Simulation summary

We ran optB88-vdW on monoclinic I4RbSTa (space group C2) and found that its frequency of the lowest Γ-point optical mode (negative values denote imaginary frequencies) is 46.78 cm-1. When BaSr2Sb2 (space group P-3m1) is calculated with PET-OMAD-S (machine-learned potential), the V/N is 39.1 Å³/atom.